DFT results

[r2SCAN meta-GGA] Zr₃S (P6₃22): volume per atom = 21.8 Å³ per atom
[DFT-LDA] Ni₅Ag₃In₄ (P3m1) (remark: doubtful: it includes the strain energy of another functional's geometry): formation energy from the elements = 0.08 eV atom⁻¹
[r2SCAN meta-GGA] KAgH₃ (I4/mmm): volumetric mass density = 3.678 g/cm3, mean nearest-neighbour distance = 1.933 angstrom, unit-cell edge length a = 5.591 angstrom, c-axis length = 8.666 angstrom
[MS-B86bl] ZrFe2Sn (Fm-3m) (remark: doubtful): conduction-band effective mass = 1.33 m_0